| formula | space group | case | method | average volume per atom [A^3/atom] |
|---|---|---|---|---|
| Co2NiAl | P4/mmm | under an applied pressure of 12 GPa | LDA | 10.1 |
| Ir6Cd3Al2Ga | Cmmm | - | HSE | 15.0 |
| HfPtAuCu | I-4m2 | - | r²SCAN | 16.0 |
| Rb2HfCl4Br2 | I4/mmm | - | r²SCAN | 31.2 |
| Ta2CN | Amm2 | - | SOGGA | 11.5 |
| Y3SeP2 | Immm | - | GGA-PBEsol | 22.3 |
| Sr2RuGa | R3m | - | vdW-DF-cx | 31.2 |
| In4P3Sb | P3m1 | - | MACE-MPA-0 (machine-learned potential) | 28.8 |
| Sn3Si7 | I-4m2 | [110] axis strained uniaxially by -1.5% | HSE | 23.8 |
| Y2NiP | Amm2 | - | SevenNet-0 (machine-learned potential) | 20.4 |
| Sc3CoAl3Ge2 | P-62m | - | LDA | 15.9 |
| BaPdP | P-6m2 | - | GGA-PBEsol | 23.5 |